Crystal; Case; Method; Remark; Result
amorphous SiO2 with 4.1 OH per nm², carrying the product of O-H* + Mo(cht)(CO)3 → O-Mo(CO)3(cht·H)*; reaction Mo(CO)3(cht·H)* + H2 → MoH(CO)3(cht·H)* + H* (with that H on an atom that held the fragment), 1.45 nm² cell; optB88-vdW//r2SCAN+rVV10; "not checked against measurements; a product has no bond to the surface, and might desorb; one patch of a glass that a learned potential made; other bonds change too; the reference surface relaxed to a lower form; the slab has a lower form"; reaction energy from the separated reactants to the adsorbed products 0.25 eV
Si₀.₅Ge₀.₅(100)-2×1 capped with one Cl per dimer atom; "etch step (*Ge)(*Si)SiCl2 + Cl(g) → (*Si)SiCl3 + *Ge• (Cl• breaking the Si-Ge back bond, from the Si side; once the site has reacted with 1 Cl2), 1.22 nm² cell"; HSE06-D3(BJ)//r2SCAN+rVV10 with a CCSD(T) cluster correction; "not checked against measurements; includes the strain of a crowded layer; its electronic state is in doubt; one random arrangement of the alloy; without the halogen atom's spin-orbit coupling"; reaction energy with the separated reactants as the zero of energy -2.19 eV
reaction CO* → C* + O* on Mo/Si-terminated tetragonal MoSi2(110); -; RPBE//rev-vdW-DF2; not checked against measurements; ΔE of reaction with adsorbates at infinite separation 0.07 eV
Pt(111) with 0.9 Cl per nm² on its terrace; etch step *PtCl2 + *Cl → PtCl3(g) (the Pt is an adatom, and takes Cl from the terrace), 1.07 nm² cell; RPBE//r2SCAN+rVV10; "not checked against measurements; its electronic state is in doubt; the open-shell product is less sure"; "reaction energy with the separated products as the final state 1.88 eV; energy to desorb the gaseous product 2.27 eV"
scission of chemisorbed SiH₂F into adsorbed SiH₂ and adsorbed F on CsCl-type RuSi(110) with Ru/Si termination; -; r2SCAN+rVV10//rev-vdW-DF2; not checked against measurements; ΔE of reaction with adsorbates at infinite separation 1.05 eV
amorphous HfO2 with 6.7 OH per nm²; reaction O-H* + BCl3 → O-BCl2* + HCl, 1.19 nm² cell; r2SCAN+rVV10; "not checked against measurements; one patch of a glass that a learned potential made"; reaction energy between isolated reactants and isolated products -1.03 eV
SiI₃* → SiI₂* + I* on the Si-terminated tetragonal WSi₂(112) surface; -; r2SCAN+rVV10//rev-vdW-DF2; "not checked against measurements; a pose with a barely broken bond is lower"; ΔE of reaction with adsorbates at infinite separation -0.65 eV
Si(100)-(2×1):H with one H on each dimer atom; "etch step (*Ge)(*Si)(*SiH)SiH + HCl(g) → (*Ge)(*SiH)SiHCl + *SiH (HCl breaking the Si-Si back bond; Ge in place of one of the site's Si neighbours), 1.18 nm² cell"; r2SCAN+rVV10; "not checked against measurements; other bonds change too"; reaction energy with the separated reactants as the zero of energy -0.25 eV
the reaction COH* → OH* + C* on Si-terminated NbSi2(10-12); -; optB88-vdW//rev-vdW-DF2; not checked against measurements; ΔE of reaction with adsorbates at infinite separation -1.35 eV
clean w-ZnO(101̄0); ligand transfer O* + BBr3 → O-BBr2* + Br*, which hands Br to a top Zn atom (originally bonded to 3 O), 1.34 nm² cell; HSE06-D3(BJ)//r2SCAN+rVV10; not checked against measurements; reaction energy with the separated reactants as the zero of energy -3.56 eV
reaction cyclo[CH(SiH)CHCHCHCH]* → cyclo[CH(Si)CHCHCHCH]* + H* on Si-terminated TiSi(210) (axes b < c < a); -; rev-vdW-DF2; not checked against measurements; ΔE of reaction with adsorbates at infinite separation 0.22 eV
amorphous Al₂O₃ with 7.2×10¹⁴ OH/cm²; "reaction O-[C4H12NSi]* + Mo(NMe2)4 → O-Mo(NMe2)3* + [C4H12NSi]NMe2 (Mo(NMe2)4 = tetrakis(dimethylamido)molybdenum) at a full inhibitor layer of bis(dimethylamino)dimethylsilane (bound by SiMe2(NMe2)2 + H* → SiC4H12N* + C2H7N; 1.8 per nm²), 1.11 nm² cell"; optB88-vdW//r2SCAN+rVV10; "not checked against measurements; one patch of a glass that a learned potential made; the slab has a lower form"; reaction energy between isolated reactants and isolated products 0.67 eV
CHNH₂* → CNH₂* + H* step on the Si-terminated IrSi(011) slab (axes b < a < c); -; optB88-vdW//rev-vdW-DF2; not checked against measurements; ΔE of reaction with adsorbates at infinite separation 0.19 eV
formation of CH₂* and C* from CH₂C* on the Ni-terminated (100) facet of δ-phase Ni₂Si (axis convention b < a < c); -; r2SCAN+rVV10//rev-vdW-DF2; not checked against measurements; ΔE of reaction with adsorbates at infinite separation 1.08 eV
reaction dmap* → CH3N(CH3)CHCH(CH3)O* + H* on Si-terminated NiSi2(111); dmap: 1-dimethylamino-2-propoxide; r2SCAN+rVV10//rev-vdW-DF2; not checked against measurements; ΔE of reaction with adsorbates at infinite separation 0.58 eV
reaction Ir(acac)3* → Ir(CH3C(O)CHC(CH2)O)(acac)2* + H* on Al/Ir-terminated IrAl(110); acac: acetylacetonate; optB88-vdW//rev-vdW-DF2; this method puts whole depositions too far uphill; ΔE of reaction with adsorbates at infinite separation -1.41 eV
reaction cyclo[C(CH3)N(CH3)SiN(CH3)]* → SiN(C(CH3)(NCH3))(CH3)* on Ru(10-11); -; rev-vdW-DF2; not checked against measurements; ΔE of reaction with adsorbates at infinite separation -0.69 eV
IrCl(CO)₃* + Zn* → Ir(CO)₃* + ZnCl* step on the (111) surface of Ir; -; r2SCAN+rVV10//rev-vdW-DF2; this method puts whole depositions too far uphill; ΔE of reaction with adsorbates at infinite separation -0.34 eV
decomposition of surface-bound HCN to surface-bound CH and nitrogen adatom on Rh(111); -; optB88-vdW//rev-vdW-DF2; not checked against measurements; ΔE of reaction with adsorbates at infinite separation -0.66 eV
reaction of adsorbed Al(CH₃)₂ with adsorbed TiBr₄ to give adsorbed Al(CH₃)₂Br and adsorbed TiBr₃ on Al-terminated γ-TiAl(110); -; rev-vdW-DF2; this method puts whole depositions too far uphill; ΔE of reaction with adsorbates at infinite separation -0.04 eV
bare Cu(111); "reaction Hhfac → C5HF6O2* + H* (by C-H scission; Hhfac = hexafluoroacetylacetone (enol)), 0.88 nm² cell"; rev-vdW-DF2//r2SCAN+rVV10; not checked against measurements; reaction energy from the separated reactants to the adsorbed products 0.27 eV
step Si₂H₆* + Br* → SiH₃SiH₂* + HBr* on Mo(110) with a preadsorbed Br coverage of 5.3 nm⁻²; 1.12 nm² cell; RPBE//rev-vdW-DF2; "not checked against measurements; an adsorbed state may be short-lived; only a state on top of the layer, and a chemisorbed one may have been missed; it may split as it lands; the layer rearranges into a higher form than its reference, and a lower one may exist"; ΔE of reaction with adsorbates at infinite separation 0.42 eV
clean tungsten (110) surface; "reaction HfCl4 → HfCl3* + Cl* at a full inhibitor layer of 3-hexyne (bound by hexyne → C6H9* + ½ H2; 3.4 per nm²), 1.48 nm² cell"; optB88-vdW//r2SCAN+rVV10; not checked against measurements; reaction energy from the separated reactants to the adsorbed products 0.82 eV
amorphous Ta₂O₅ with 4.7×10¹⁴ OH/cm²; reaction MoF6 → MoF5* + F* (with one of the surface's O pulled off it and onto the Mo in the product's settled form), 1.27 nm² cell; rev-vdW-DF2//r2SCAN+rVV10; "not checked against measurements; one patch of a glass that a learned potential made; the slab has a lower form"; E(adsorbed products) − E(separated reactants), with the surface annealed -1.57 eV